Task: estimate the r²SCAN+D4 result for S2Cl2 in Fdd2.
Answer: E_form -0.26 eV/atom

Q: What does HSE06 give for monoclinic BiAsPoSe2 in #14?
A: The calculated bandgap energy is 1.11 eV.

Task: estimate the r2SCAN result for rhombohedral Sr3Sc3(BO3)5 in #146.
Answer: density 3.84 g/cm^3, E_hull (compound itself excluded from the hull) 30 meV/atom and cohesive energy of the solid 6.69 eV/atom

Q: What does HSE06 give for orthorhombic Na2BaCdP2 in #26?
A: The calculated bandgap energy is 0.89 eV.

Q: What does r2SCAN give for tetragonal MgNi2Be in #123?
A: The magnetic moment per atom is 0.00 Bohr magnetons per atom.

Task: estimate the r2SCAN result for BaSi3O7 in C2.
Answer: magnetic moment per atom 0.00 Bohr magnetons per atom

Q: What does PBE give for tetragonal Ti2MoAl in #123?
A: The magnetic moment per atom is 0.00 Bohr magnetons per atom.

Task: estimate the r²SCAN+U result for triclinic Mn3Fe2Ti3O12 in #1.
Answer: E_form -2.53 eV/atom